Calculated properties

compound  space group  method  remark  hole effective mass (harmonic mean over directions) [mₑ]
LuSc3O6  R3  HLE16  doubtful  2.823